Simulation summary

* dimolybdenum nitride (Mo2N) in I4_1/amd, vacancy-mediated migration of Ta, replacing molybdenum, with a molybdenum-site vacancy as its partner: DFT-r2SCAN (remark: not checked against measurements; the host's order may not be its lowest; the perfect host can distort, which makes this less sure; a lower path may be missing; activation energies built on it missed their lab check) migration barrier (along [100]) 2.69 eV, top of the highest hop in which the guest moves (above the lowest guest-vacancy pair) 2.16 eV
* zirconium trialuminide (Al3Zr) in I4/mmm, native Al interstitial, D0_23 structure: RPBE (remark: the same calculation in r2SCAN missed its lab check on diffusion in compounds; a lower path may exist) migration barrier (along c) 1.25 eV, activation energy of diffusion, formation plus migration (along c, stoichiometric crystal at 300 °C) 3.46 eV
* dititanium nitride (Ti2N) in P4_2/mnm, interstitial W diffusion: RPBE on r2SCAN geometries (remark: not checked against measurements) migration barrier (along [110]) 0.59 eV, migration barrier (in all three dimensions) 0.69 eV, solution energy at the highest saddle (against bulk W) 6.90 eV, energy of the true interstitial above the lowest form, where it takes a host atom's site 0.38 eV, migration barrier as a true interstitial, never resting on a host atom's site 0.31 eV
* the Si vacancy on Si/Ti-terminated Mn5Si3-type Ti5Si3(10-10), ideal cut, lowest-energy termination: RPBE (remark: the same calculation in r2SCAN missed its lab check on pure metals' adatoms; uses lower magnetic states in which it wasn't relaxed) migration barrier (along [001]) 2.41 eV, activation energy of diffusion, formation plus migration (along [001], stoichiometric crystal at 300 °C) 3.01 eV
* α-quartz silicon dioxide in P3_221, interstitial Fe diffusion, path: the lowest for long-range travel along one line, charge +2: DFT-HSE06 (remark: not checked against measurements) migration barrier 0.07 eV, migration volume (positive if pressure raises the barrier) 1.2 Å³
* tungsten mononitride (WN) in Pm-3m, interstitial Si diffusion: RPBE on r2SCAN geometries (remark: not checked against measurements; a structure wasn't relaxed in its final electronic state) migration barrier (in all three dimensions) 6.47 eV, solution energy at the highest saddle (against bulk Si) 6.25 eV
* the Mo adatom on Al-terminated A15 Mo3Al(210), ideal cut, lowest-energy termination: DFT-PBEsol (remark: the same calculation in r2SCAN missed its lab check on pure metals' adatoms; this ideal face wouldn't be stable in equilibrium) migration barrier (along [001]) 1.45 eV, activation energy of diffusion, formation plus migration (along [001], stoichiometric crystal at 300 °C) 1.88 eV
* dimolybdenum carbide (Mo2C) in Pbcn, interstitial W diffusion, setting with a shortest and b longest: RPBE on r2SCAN geometries (remark: not checked against measurements; a lower path may be missing) migration barrier (within the (001) plane) 0.97 eV, migration barrier (in all three dimensions) 1.06 eV, solution energy at the highest saddle (against bulk W) 6.91 eV, migration barrier as a true interstitial, never resting on a host atom's site 0.76 eV
* tungsten disilicide (WSi2) in I4/mmm, vacancy-mediated migration of Mg, replacing silicon, with a silicon-site vacancy as its partner: DFT-r2SCAN (remark: not checked against measurements; activation energies built on it missed their lab check) migration barrier (within the (001) plane) 0.77 eV, upper bound on the migration barrier (in all three dimensions) 2.18 eV, top of the highest hop in which the guest moves (above the lowest guest-vacancy pair) 0.42 eV
* TaN in P-6m2, W migration by the vacancy mechanism, on Ta's site, paired with a vacancy of Ta: PBEsol on r2SCAN geometries (remark: not checked against measurements; activation energies built on it missed their lab check) migration barrier (along [001]) 3.87 eV, upper bound on the migration barrier (in all three dimensions) 4.19 eV, top of the highest hop in which the guest moves (above the lowest guest-vacancy pair) 1.95 eV
* C in Fd-3m, Zr migration by the interstitial mechanism, path: the lowest for long-range travel, charge 0: DFT-r2SCAN (remark: depends on the cell's size) migration barrier 3.33 eV
* nickel monoaluminide (NiAl) in Pm-3m, vacancy-mediated migration of Co, replacing nickel, with a nickel-site vacancy as its partner: optB86b-vdW on r2SCAN geometries (remark: not checked against measurements; an upper bound; activation energies built on it missed their lab check) migration barrier (in all three dimensions) 2.96 eV, top of the highest hop in which the guest moves (above the lowest guest-vacancy pair) 2.98 eV
* surface vacancy V_Al on Al/Cu-terminated CuAl(100) (C2/m phase), cut: ideal, termination: lowest energy, cell angle β: 125°: RPBE (remark: the same calculation in r2SCAN missed its lab check on pure metals' adatoms; its lowest form is Al vacancy plus Cu vacancy plus Cu adatom; this ideal face wouldn't be stable in equilibrium) migration barrier (along [0-10]) 0.63 eV, activation energy of diffusion, formation plus migration (along [0-10], stoichiometric crystal at 300 °C) 1.33 eV, migration barrier counted from the lowest metastable state on its path (along [0-10]) 0.61 eV, saddle-point energy relative to the unreconstructed defect (along [0-10]) 0.43 eV, migration barrier (across [0-10]) 1.53 eV, activation energy of diffusion, formation plus migration (across [0-10], stoichiometric crystal at 300 °C) 2.23 eV
* pentamolybdenum trisilicide (Mo5Si3) in I4/mcm, Mo_Si-V_Si pair: DFT-PBEsol (remark: the same calculation in r2SCAN missed its lab check on diffusion in compounds; a lower path may exist) migration barrier (in the basal plane) 4.10 eV, activation energy of diffusion, formation plus migration (in the basal plane, stoichiometric crystal at 300 °C) 7.05 eV, migration barrier counted from the lowest metastable state on its path (in the basal plane) 3.44 eV
* osmium monosilicide (OsSi) in Pm-3m, native Os interstitial: DFT-PBEsol (remark: the same calculation in r2SCAN missed its lab check on diffusion in compounds; a lower path may exist) migration barrier 0.72 eV, activation energy of diffusion, formation plus migration (stoichiometric crystal at 300 °C) 9.32 eV
* W2N in I41/amd, Cu migration by the interstitial mechanism: HSE06 on r2SCAN geometries (remark: not checked against measurements; the host's order may not be its lowest; a hybrid on so coarse a k-mesh is unreliable in a metal) migration barrier (within the (001) plane) 2.22 eV
* titanium trialuminide (TiAl3) in I4/mmm, vacancy-mediated migration of Mg, replacing aluminum, with an aluminum-site vacancy as its partner: optB86b-vdW on r2SCAN geometries (remark: not checked against measurements; an upper bound; activation energies built on it missed their lab check) migration barrier (within the (001) plane) 1.17 eV, upper bound on the migration barrier (in all three dimensions) 1.64 eV, top of the highest hop in which the guest moves (above the lowest guest-vacancy pair) 0.92 eV
* hafnia (HfO2) in Pca2_1, interstitial Mn diffusion, path: the lowest for long-range travel along one line, charge 0: DFT-HSE06 (remark: a change of spin could lower the barrier; not checked against measurements) migration barrier 2.29 eV
* monoclinic gallium(III) oxide, interstitial P diffusion, path: the lowest for long-range travel along one line, charge +3: DFT-PBEsol (remark: not checked against measurements) migration barrier 1.72 eV, migration volume (positive if pressure raises the barrier) -8.6 Å³, slope of the migration barrier with tensile biaxial strain in the (001) plane 215 meV/%, slope of the migration barrier with tensile strain under uniaxial stress along [100] 25 meV/%
* zincblende aluminum arsenide, interstitial F diffusion, path: the lowest for long-range travel, charge -1: DFT-HSE06 (remark: not checked against measurements) migration barrier 1.35 eV, migration volume (positive if pressure raises the barrier) 1.6 Å³, slope of the migration barrier with tensile biaxial strain in the (001) plane (minimum over orientations) -91 meV/%, slope of the migration barrier with tensile biaxial strain in the (001) plane (maximum over orientations) 33 meV/%, slope of the migration barrier with tensile strain under uniaxial stress along [110] (minimum over orientations) -111 meV/%, slope of the migration barrier with tensile strain under uniaxial stress along [110] (maximum over orientations) 22 meV/%
* niobium metal (Nb) in Im-3m, vacancy-mediated migration of Si, replacing niobium, with a niobium-site vacancy as its partner: DFT-r2SCAN (remark: not checked against measurements) migration barrier (in all three dimensions) 1.05 eV, top of the highest hop in which the guest moves (above the lowest guest-vacancy pair) 1.05 eV, solute-vacancy binding energy (positive if they attract) 0.50 eV
* AlRe2 in I4/mmm, Re_Al-V_Al pair: DFT-PBEsol (remark: the same calculation in r2SCAN missed its lab check on diffusion in compounds) migration barrier (in the basal plane) 3.34 eV, activation energy of diffusion, formation plus migration (in the basal plane, stoichiometric crystal at 300 °C) 7.47 eV, migration barrier counted from the lowest metastable state on its path (in the basal plane) 3.10 eV, migration barrier (along c) 4.64 eV, activation energy of diffusion, formation plus migration (along c, stoichiometric crystal at 300 °C) 8.77 eV, migration barrier counted from the lowest metastable state on its path (along c) 4.42 eV
* ZrB2 in P6/mmm, Ni migration by the vacancy mechanism, on Zr's site, paired with a vacancy of Zr: DFT-r2SCAN (remark: not checked against measurements; an upper bound; a lower path may be missing; activation energies built on it missed their lab check) migration barrier (within the (001) plane) 4.06 eV, top of the highest hop in which the guest moves (above the lowest guest-vacancy pair) 0.79 eV
* tungsten semicarbide (W2C) in P-31m, interstitial Mo diffusion: DFT-r2SCAN (remark: not checked against measurements) migration barrier (within the (001) plane) 0.87 eV, migration barrier (in all three dimensions) 1.13 eV, solution energy at the highest saddle (against bulk Mo) 6.74 eV
* the Ni vacancy on Ni/Si-terminated MnP-type NiSi(010), ideal cut: DFT-r2SCAN (remark: this method missed its lab check on pure metals' adatoms; its lowest form is Si vacancy plus Ni vacancy plus Si on Ni's site plus Ni adatom; a lower path may exist; a lower form of the defect may exist; this ideal face wouldn't be stable in equilibrium) migration barrier (along [100]) 0.68 eV, activation energy of diffusion, formation plus migration (along [100], stoichiometric crystal at 300 °C) 0.86 eV, migration barrier counted from the lowest metastable state on its path (along [100]) 0.48 eV
* cubic yttria, diffusion of O-site C via O vacancies, path: the lowest for long-range travel, charge 0: DFT-r2SCAN (remark: not checked against measurements) migration barrier 2.58 eV
* tantalum monocarbide (TaC) in Fm-3m, vacancy-mediated migration of W, replacing tantalum, with a tantalum-site vacancy as its partner: HSE06 on r2SCAN geometries (remark: not checked against measurements; a hybrid on so coarse a k-mesh is unreliable in a metal; activation energies built on it missed their lab check) migration barrier (in all three dimensions) 5.21 eV
* α-tungsten, diffusion of W-site Si via W vacancies, path: the lowest for long-range travel: DFT-r2SCAN migration barrier 2.04 eV
* Al3Ta in I4/mmm, Al on Ta's site paired with one Ta vacancy, D022 structure: RPBE (remark: the same calculation in r2SCAN missed its lab check on diffusion in compounds) migration barrier (in the basal plane) 4.27 eV, activation energy of diffusion, formation plus migration (in the basal plane, stoichiometric crystal at 300 °C) 7.46 eV, migration barrier counted from the lowest metastable state on its path (in the basal plane) 4.11 eV, migration barrier (along c) 5.07 eV, activation energy of diffusion, formation plus migration (along c, stoichiometric crystal at 300 °C) 8.26 eV, migration barrier counted from the lowest metastable state on its path (along c) 4.74 eV
* diffusion of the pair of substitutional Cu and a vacancy on N sites along the Σ5 (310)[001] symmetric tilt grain boundary in rock-salt TiN: DFT-r2SCAN (remark: not checked against measurements) migration barrier (along [001]) 4.52 eV, migration barrier (along [1-30]) 3.57 eV, migration barrier in the easiest direction minus the bulk's 0.66 eV, migration barrier in the easiest direction minus the bulk's, plus the segregation energy -3.75 eV
* the Cu vacancy on fcc Cu(331), in a larger cell of 180 sites, ideal cut: DFT-PBEsol (remark: the same calculation in r2SCAN missed its lab check on pure metals' adatoms) migration barrier (along [-110]) 0.65 eV, migration barrier (across [-110]) 1.32 eV
* molybdenum monocarbide (MoC) in P-6m2, vacancy-mediated migration of Ru, replacing molybdenum, with a molybdenum-site vacancy as its partner: DFT-r2SCAN (remark: not checked against measurements; activation energies built on it missed their lab check) migration barrier (along [001]) 3.34 eV, upper bound on the migration barrier (in all three dimensions) 3.69 eV, top of the highest hop in which the guest moves (above the lowest guest-vacancy pair) 2.13 eV